[HSE06 + SOC] Ba(NH3)(BH4)2 (Pnma), electrons: (S²σ/τ)_max at T = 300 K = 13 ×10¹⁰ W/(m K² s), (S²σ/τ)_max at T = 600 K = 18 ×10¹⁰ W/(m K² s), (S²σ/τ)_max at T = 900 K = 18 ×10¹⁰ W/(m K² s)
[HSE06 + SOC] AsOF3 (P1), mobile holes (h⁺): (S²σ/τ)_max at T = 300 K = 11 ×10¹⁰ W/(m K² s), (S²σ/τ)_max at T = 600 K = 17 ×10¹⁰ W/(m K² s), (S²σ/τ)_max at T = 900 K = 18 ×10¹⁰ W/(m K² s)